- amorphous InGaZnO4 with a surface OH density of 6.9 nm⁻², surface Zn atom (bonded to 4 O; 2.6 Å below the adsorbate-free surface's top heavy atom) beside the adsorbed product of the step O-H* + O-HfCl3* → (O)2HfCl2* + HCl (earlier: HfCl4 binds at O-H and loses Cl as HCl), coverage 0.86 × 10¹⁴ cm⁻²: PBEsol ΔSCF on r²SCAN+rVV10 geometries (remark: its lab check passed, but had no case like this; one small patch, and a learned potential made the glass; the surface is metastable, as it has a lower form; the product may have lower forms) Zn 2p3/2 CLS relative to the substrate component 0.19 eV